DFT results

Ga dangling bond (backed by three As) with Mg in place of the Ga near the interface of Al2O3 on In0.5Ga0.5As(110), 0.8 Å into the In0.5Ga0.5As from interface 2, the lower (110) face of In0.5Ga0.5As against Al2O3
functional: HSE06 hybrid DFT
remark: one site in one model; a hybrid's energy for a metal is a doubtful reference; not checked against measurements
passivation reaction energy (negative if exothermic) exchanging atoms with hcp Mg and α-Ga (Fermi level at mid-gap of In0.5Ga0.5As): -0.28 eV